SrCoSbO5 (space group C2/c); r²SCAN+U; electrons per atom (filled shells, Co 3d): 6.8; band centre from the valence band top (filled shells, Co 3d): -4.32 eV; electrons per atom (filled shells, Sb 5s): 0.7; band centre from the valence band top (filled shells, Sb 5s): -8.25 eV; electrons per atom (filled shells, Sb 5p): 1.0; band centre from the valence band top (filled shells, Sb 5p): -4.85 eV
CsZr2(PO4)3 (space group R-3c); r2SCAN meta-GGA; electrons per atom (filled shells, O 2p): 5.0; band centre from the valence band top (filled shells, O 2p): -2.55 eV
monoclinic La₄P₂SeBr (space group P2/m, No. 10); r²SCAN+rVV10; electrons per atom (filled shells, Se 4p): 4.6; band centre from the Fermi level (filled shells, Se 4p): -4.12 eV; electrons per atom (filled shells, Br 4p): 5.2; band centre from the Fermi level (filled shells, Br 4p): -6.44 eV
CsPdRu2O8 (space group C2/m); r2SCAN meta-GGA; electrons per atom (filled shells, Cs 5p): 6.0; band centre from the valence band top (filled shells, Cs 5p): -7.88 eV; electrons per atom (filled shells, Pd 4d): 8.2; band centre from the valence band top (filled shells, Pd 4d): -3.23 eV; electrons per atom (filled shells, Ru 4d): 5.4; band centre from the valence band top (filled shells, Ru 4d): -6.08 eV
hexagonal V₄GaAsN₂ (space group P6̄m2, No. 187); r2SCAN meta-GGA; electrons per atom (filled shells, V 3d): 3.8; band centre from the Fermi level (filled shells, V 3d): -2.62 eV; electrons per atom (filled shells, Ga 4s): 1.2; band centre from the Fermi level (filled shells, Ga 4s): -6.50 eV; electrons per atom (filled shells, Ga 4p): 2.3; band centre from the Fermi level (filled shells, Ga 4p): -3.21 eV
trigonal BaSrGa₄O₈ (space group P3̄1m, No. 162); r2SCAN meta-GGA; electrons per atom (filled shells, O 2p): 5.1; band centre from the valence band top (filled shells, O 2p): -1.82 eV
orthorhombic La₂Pd₆SbP (space group Pmmn, No. 59); r2SCAN meta-GGA; electrons per atom (filled shells, La 5d): 1.8; band centre from the Fermi level (filled shells, La 5d): -2.95 eV; electrons per atom (filled shells, La 4f): 0.2; band centre from the Fermi level (filled shells, La 4f): -2.60 eV; electrons per atom (filled shells, Pd 4d): 9.3; band centre from the Fermi level (filled shells, Pd 4d): -3.44 eV
orthorhombic ScNiSn₂ (space group Cmcm, No. 63); r2SCAN meta-GGA; electrons per atom (filled shells, Sn 5p): 2.9; band centre from the Fermi level (filled shells, Sn 5p): -3.77 eV
SrTa2S6 (space group C2/m); r²SCAN+rVV10; electrons per atom (filled shells, Ta 5d): 3.5; electrons per atom (filled shells, S 3p): 4.7; band centre from the valence band top (filled shells, S 3p): -2.27 eV
monoclinic TiTa₂W₈ (space group C2/m, No. 12); r2SCAN meta-GGA; electrons per atom (filled shells, Ti 3d): 2.9; band centre from the Fermi level (filled shells, Ti 3d): -1.60 eV; electrons per atom (filled shells, Ta 5d): 4.0; band centre from the Fermi level (filled shells, Ta 5d): -2.33 eV; electrons per atom (filled shells, W 5d): 5.0; band centre from the Fermi level (filled shells, W 5d): -2.51 eV
rhombohedral Sr₃TcN₃ (space group R3̄, No. 148); r2SCAN meta-GGA; electrons per atom (filled shells, Tc 4d): 5.3; band centre from the Fermi level (filled shells, Tc 4d): -4.80 eV; electrons per atom (filled shells, N 2p): 4.4; band centre from the Fermi level (filled shells, N 2p): -4.00 eV
tetragonal YCoNiP₂ (space group I4̄m2, No. 119); r2SCAN meta-GGA; electrons per atom (filled shells, P 3p): 3.7; band centre from the Fermi level (filled shells, P 3p): -5.50 eV